At the r2SCAN-D4/SMD//B3LYP-D4 level, the aqueous reaction NH2OH + H14Si9 (SMILES [SiH2]1[SiH]2[SiH2][SiH]3[SiH2][SiH]1[SiH2][SiH]3[SiH2]2) → H15NOSi9 (SMILES NO[Si]12[SiH2][SiH]3[SiH2][SiH]([SiH2][SiH]1[SiH2]3)[SiH2]2) + H2 (undissociated molecules at 1 mol/L in pure water, no explicit solvent) (remark: checked against only a few measurements) shows a Gibbs free energy of reaction at 25 °C of -35.9 kJ mol⁻¹.

At the r2SCAN-D4/SMD//B3LYP-D4 level, the transformation of Si(OH)3(Ge(SiH3)3) into Si(OH)4 and GeH(SiH3)3 by reaction with H2O under aqueous conditions (1 molar in pure water, molecules treated as undissociated, explicit solvent omitted) (remark: checked against only a few measurements) shows a Gibbs free energy of reaction at 25 °C of -97.7 kJ mol⁻¹.

At the ωB97M-V/C-PCM//B3LYP-D4 level, the aqueous reaction Si(OH)2(NH2)(N(SiH3)2) + H2O2 → Si(OH)2(NH2)(OOH) + SiH3(NHSiH3) (undissociated molecules at 1 mol/L in pure water, no explicit solvent) (remark: checked against only a few measurements) shows a Gibbs free energy of reaction at 25 °C of -22.0 kJ mol⁻¹.

According to ωB97M-V/SMD//B3LYP-D4, the aqueous reaction HOOCCOOH + W(O)2(OH)(OW(O)2(OH)) → W(O)2(OH)(OC(O)(C(O)(OH))) + W(O)2(OH)2 (1 molar in pure water, molecules treated as undissociated, explicit solvent omitted) (remark: checked against only a few measurements) has a Gibbs free energy of reaction at 25 °C of 33.6 kJ mol⁻¹ and a ΔE_rxn (electronic) of 37.4 kJ mol⁻¹.

According to PBE0-D3(BJ)/SMD//B3LYP-D4, the formation of SiH2(OH)(ONH2) and AsH3 from NH2OH and SiH2(OH)(AsH2) in aqueous solution (1 molar in pure water, molecules treated as undissociated, explicit solvent omitted) (remark: checked against only a few measurements) has a Gibbs free energy of reaction at 25 °C of -55.1 kJ mol⁻¹.

At the LC-ωPBE-D3(BJ)/SMD//B3LYP-D4 level, the reaction between H2O2 and Al(OH)2(NHAlCl2(H2O))(H2O) in water yielding AlCl2(OOH)(H2O) and Al(OH)2(NH2)(H2O) (1 molar in pure water, molecules treated as undissociated, explicit solvent omitted) (remark: checked against only a few measurements) shows a Gibbs free energy of reaction at 25 °C of -1.7 kJ mol⁻¹.

According to r2SCAN-D4/SMD//B3LYP-D4, the aqueous reaction B(NH2)2(NHB(OH)(NH2)) + H3PO4 → B(NH2)3 + P(O)(OH)2(OB(OH)(NH2)) (1 molar in pure water, molecules treated as undissociated, explicit solvent omitted) (remark: checked against only a few measurements) has a Gibbs free energy of reaction at 25 °C of -31.9 kJ mol⁻¹.

At the LC-ωPBE-D3(BJ)/SMD//B3LYP-D4 level, the formation of NH3 and Si(OH)(NH2)2(OOH) from Si(OH)(NH2)3 and H2O2 in aqueous solution (1 molar in pure water, molecules treated as undissociated, explicit solvent omitted) (remark: checked against only a few measurements) shows a Gibbs free energy of reaction at 25 °C of -28.3 kJ mol⁻¹.

According to r2SCAN-D4/SMD//B3LYP-D4, the formation of HCl and Si(OH)(SiH3)2(OSiH3) from HOCl and SiH(SiH3)2(OSiH3) in aqueous solution (1 molar in pure water, molecules treated as undissociated, explicit solvent omitted) (remark: checked against only a few measurements) has a Gibbs free energy of reaction at 25 °C of -345.0 kJ mol⁻¹.

According to ωB97M-V/C-PCM//B3LYP-D4, the aqueous reaction H2O2 + H16Ge10O2 (SMILES [OH][Ge]1([OH])[GeH]2[GeH2][GeH]3[GeH2][GeH]([GeH2]2)[GeH2][GeH]1[GeH2]3) → H2O + H16Ge10O3 (SMILES [OH][Ge]1([OH])[O][GeH]2[GeH2][GeH]3[GeH2][GeH]([GeH2]2)[GeH2][GeH]1[GeH2]3) (1 molar in pure water, molecules treated as undissociated, explicit solvent omitted) (remark: checked against only a few measurements) has a Gibbs free energy of reaction at 25 °C of -350.6 kJ mol⁻¹.

According to r2SCAN-D4/SMD//B3LYP-D4, the formation of HfF3Cl and Hf(OH)4 from HCl and Hf(OH)3(OHfF3) in aqueous solution (1 molar in pure water, molecules treated as undissociated, explicit solvent omitted) (remark: checked against only a few measurements) has a Gibbs free energy of reaction at 25 °C of -5.3 kJ mol⁻¹.